Simulation summary

## wurtzite gallium mononitride (P6_3mc, hexagonal), complex of an interstitial F atom and an interstitial F atom (F_i–F_i), charge -1, spin 1/2, about Cs symmetry, nucleus: N with 3 Ga at 1.90 to 1.96 Å, with the most spin
HSE06 results
¹⁴N principal hyperfine coupling constant (smallest in magnitude): -7.45 MHz
principal component of A(¹⁴N) with the second-largest magnitude: -7.68 MHz
¹⁴N HFC tensor principal value of greatest magnitude: 112 MHz
core spin-polarisation contribution to the ¹⁴N Fermi contact term: -40.8 MHz